Computed values

PBEsol ΔSCF on r²SCAN+rVV10 geometries run on non-crystalline SiO2 carrying 4.1 OH per nm² of surface, W atom (in C8H18N2W; bonded to 2 N, and to 2 O of the surface) of the adsorbed product of the step O-H* + O-W(NtBu)2(NMe2)* → (O)2W(NtBu)2* + HNMe2 (earlier: W(NtBu)2(NMe2)2 binds at O-H and loses NMe2 as HNMe2), θ = 0.69 nm⁻² (remark: its lab check passed, but had no case like this; one small patch, and a learned potential made the glass; the surface is metastable, as it has a lower form; its calibration, in a metal, may not carry over; the product may have lower forms; less sure for a transition metal in a compound) finished: W 4f7/2 binding energy (referenced to the vacuum level of the adsorbate-free surface, calibrated to one measured line) = 39.25 eV
RPBE ΔSCF on r²SCAN+rVV10 geometries run on adsorbate-free W(110), surface W atom (bonded to 10 W, and to F of the adsorbate; 0.1 Å above the adsorbate-free surface's top heavy atom; one of 3 alike) beside intact adsorbed HfF4, θ = 0.88 nm⁻² (remark: its lab check passed, but had no case like this) finished: binding energy of the W 4f7/2 photoemission line (zero at the Fermi level, calibrated using one measured line) = 31.50 eV, W 4f7/2 binding energy shift relative to the substrate peak = 0.11 eV
PBEsol ΔSCF on r²SCAN+rVV10 geometries run on adsorbate-free Ir(111), W atom (in Cl3OW; bonded to O and 3 Cl, and to 2 Ir of the surface) of reacted WOCl4 (split into Cl3OW (on Ir) and Cl (on Ir)), θ = 0.98 nm⁻² (remark: its lab check passed, but had no case like this; its calibration, in a metal, may not carry over; other products may be lower; less sure for a transition metal in a compound) finished: binding energy of the W 4f7/2 photoemission line (zero at the Fermi level, calibrated using one measured line) = 32.84 eV
LAK ΔSCF on r²SCAN geometries run on amorphous HfO2 sandwiched between W(110) electrodes with 6.2 additional O atoms/nm², W atom (bonded to 1 O at 2.05 Å and 6 W at 2.51 to 3.00 Å; 0.4 Å into the electrode from the electrode's outer plane) in a stack (remark: atoms' shifts narrowly missed their lab check; one small model of the interface; the stack has a lower, rebuilt form) finished: tungsten 4f7/2 photoelectron binding energy Eb below the Fermi level, calibrated to one experimental reference line = 30.75 eV, ΔEB(W 4f) relative to the mean line inside the electrode = -0.41 eV
PBEsol ΔSCF on r²SCAN+rVV10 geometries run on adsorbate-free Mo(110), W atom (in F5W; bonded to 5 F, and to 2 Mo of the surface) of the adsorbed product of the step WF6 → WF5* + F*, θ = 0.89 nm⁻² (remark: its lab check passed, but had no case like this; its calibration, in a metal, may not carry over; the product may have lower forms; less sure for a transition metal in a compound) finished: binding energy of the W 4f7/2 photoemission line (zero at the Fermi level, calibrated using one measured line) = 32.78 eV
RPBE ΔSCF on r²SCAN+rVV10 geometries run on bare RuAl(110) surface, W atom (bonded to 6 F, and to Ru of the surface) of intact adsorbed WF6, θ = 1.00 nm⁻² (remark: its lab check passed, but had no case like this; partly dissociated, with a bond stretched by over 18%; its calibration, in a metal, may not carry over; at best metastable, as a reacted form is lower; less sure for a transition metal in a compound) finished: binding energy of the W 4f7/2 photoemission line (zero at the Fermi level, calibrated using one measured line) = 33.88 eV
r²SCAN ΔSCF on r²SCAN+rVV10 geometries run on (10-10)-oriented AlN whose outermost Al atoms each carry one NH2 and whose outermost N atoms each carry one H, W atom (in F5W; bonded to 5 F, and to N of the surface) of the adsorbed product of the step N-H* + WF6 → N-WF5* + HF, θ = 1.08 nm⁻² (remark: its lab check passed, but had no case like this; its calibration, in a metal, may not carry over; the product may have lower forms; less sure, as electrons probably drifted into a level that the hole pulls down; functionals disagree widely; less sure for a transition metal in a compound) finished: W 4f7/2 binding energy (referenced to the vacuum level of the adsorbate-free surface, calibrated to one measured line) = 39.41 eV
PBEsol ΔSCF on r²SCAN+rVV10 geometries run on gaseous bis(cyclopentadienyl)dihydridotungsten (WCp2H2), W atom (bonded to 2 H and 10 C), isolated-molecule calculation (remark: its lab check passed, but lacked some of these elements; its calibration, in a metal, may not carry over; less sure for a transition metal in a compound) finished: W 4f7/2 BE (vs. E_vac, one-point calibration to experiment) = 37.06 eV
r²SCAN ΔSCF run on orthorhombic Hf0.5Zr0.5O2 film between (001)-oriented tungsten electrodes, with 6.0 extra oxygen atoms per square nanometer, W atom (bonded to 1 O at 2.02 Å and 9 W at 2.57 to 3.42 Å; in the electrode's outer plane that the polarization points towards) in a stack (remark: atoms' shifts narrowly missed their lab check; one small model of the interface; the stack has a lower, rebuilt form) finished: tungsten 4f7/2 photoelectron binding energy Eb below the Fermi level, calibrated to one experimental reference line = 30.99 eV, ΔEB(W 4f) relative to the mean line inside the electrode = 0.00 eV
r²SCAN ΔSCF run on amorphous Al2O3 sandwiched between W(110) electrodes with 6.2 additional O atoms/nm², W atom (bonded to 1 O at 2.06 Å and 10 W at 2.69 to 3.25 Å; bonded to the added O; 4.4 Å into the electrode from the electrode's outer plane) at interstitial O (3.3 Å into the electrode from the electrode's outer plane) in a stack (remark: atoms' shifts narrowly missed their lab check; one small model of the interface; the stack has a lower, rebuilt form) finished: tungsten 4f7/2 photoelectron binding energy Eb below the Fermi level, calibrated to one experimental reference line = 31.32 eV, EB(W 4f) − mean EB(W 4f, defect-free electrode interior) = 0.20 eV
r²SCAN ΔSCF on r²SCAN+rVV10 geometries run on clean NiSi(010) (Pnma setting, b the shortest axis), W atom (in Cl3OW; bonded to O and 3 Cl, and to Si of the surface) of reacted WOCl4 (split into Cl3OW (on Ni and Si) and Cl (on Si)), θ = 0.89 nm⁻² (remark: its lab check passed, but had no case like this; the thin slab distorts; the surface is metastable, as it has a lower form; its calibration, in a metal, may not carry over; other products may be lower; less sure for a transition metal in a compound) finished: binding energy of the W 4f7/2 photoemission line (zero at the Fermi level, calibrated using one measured line) = 32.21 eV
r²SCAN ΔSCF on r²SCAN+rVV10 geometries run on bare NiAl(110), W atom (in F5W; bonded to 5 F, and to Ni of the surface) of reacted WF6 (split into F5W (on Al and Ni) and F (on Al)), coverage 1.08 per nm² (remark: its lab check passed, but had no case like this; its calibration, in a metal, may not carry over; other products may be lower; less sure for a transition metal in a compound) finished: binding energy of the W 4f7/2 photoemission line (zero at the Fermi level, calibrated using one measured line) = 33.51 eV
r²SCAN ΔSCF on r²SCAN+rVV10 geometries run on Ru(0001), with a quarter layer of O in hcp hollows (2×2), W atom (in Cl3OW; bonded to O and 3 Cl, and to O and Ru of the surface) of reacted WOCl4 (split into Cl3OW (on O and Ru) and Cl (on Ru)), coverage 0.99 per nm² (remark: its lab check passed, but had no case like this; its calibration, in a metal, may not carry over; other products may be lower; less sure for a transition metal in a compound) finished: binding energy of the W 4f7/2 photoemission line (zero at the Fermi level, calibrated using one measured line) = 32.77 eV